compound  space group  system  functional  remark  result
tungsten carbide  P-6m2, No. 187  Cl diffusing interstitially, at rest Cl takes a site of C and pushes that atom out  RPBE on rescaled r²SCAN geometries  not checked against measurements; the small cell strains the interstitial, raising its energy; the small cell strains the saddle, raising its energy; a lower path may have been missed  classical energy barrier to three-dimensional migration (no ZPE) 4.52 eV; Em for 3D diffusion (incl. r2SCAN ZPE) 4.51 eV
Ti5Si3  P63/mcm  S migration by the interstitial mechanism  r2SCAN  not checked against measurements; a lower path may have been missed  classical energy barrier to three-dimensional migration (no ZPE) 6.28 eV; activation barrier for 3D migration including zero-point vibrational energy 6.26 eV
HfN  Fm-3m  I migration by the interstitial mechanism, at rest I takes a site of N and pushes that atom out  r2SCAN  not checked against measurements; the lowest interstitial has a host atom off its site, which may take a high barrier to reach; the small cell strains the interstitial, raising its energy; the small cell strains the saddle, raising its energy; a lower path may have been missed; reaching this path from the most stable site may cost more  classical energy barrier to three-dimensional migration (no ZPE) 3.54 eV; activation barrier for 3D migration including zero-point vibrational energy 3.53 eV
iridium oxide  P42/mnm, No. 136  He diffusing interstitially  RPBE on rescaled r²SCAN geometries  not checked against measurements  classical energy barrier to three-dimensional migration (no ZPE) 1.49 eV; Em for 3D diffusion (incl. r2SCAN ZPE) 1.52 eV